Computed values

At the r2SCAN on r2SCAN+rVV10 geometries level, a free-standing (-111) film of 6 cation layers cut from monoclinic (P21/c) HfO2 (bare, doped with 1 Ca for Hf and 1 O vacancy per 44 Å² cell, dopants in the second cation layer) (remark: the same calculation in r2SCAN+rVV10 missed its lab check; includes a move of the O vacancy to the surface) shows an energy change on moving Ca from the film's middle to the site, negative if favorable of -0.951 eV per Ca.